Computed values

V_Se with an added F in the near-interface region of amorphous HfO2 on a WSe2 monolayer, 1.6 Å from interface 1 in monolayer WSe2; TASK (remark: one site in one model; includes a wider rearrangement of the stack; its depth differs with its charge; the same calculation in HSE06 missed its lab check); ε(-1/-2) − E_VBM (monolayer WSe2) 1.30 eV
O-vacancy–2H complex near the interface of an amorphous Al2O3 overlayer on monolayer WSe2, z = 1.7 Å into amorphous Al2O3, with z = 0 at interface 1; r2SCAN+rVV10 (remark: one site in one model; includes a wider rearrangement of the stack; the same calculation in HSE06 missed its lab check); ε(+2/0) − E_VBM (monolayer WSe2) 0.51 eV
N vacancy with added F near the interface of h-BN on monolayer WSe2, 1.9 Å into the h-BN from interface 1; HISS (remark: one site in one model; one charge is only metastable; includes a wider rearrangement of the stack; its depth differs with its charge; the same calculation in HSE06 missed its lab check); ε(+1/0) − E_VBM (monolayer WSe2) -0.23 eV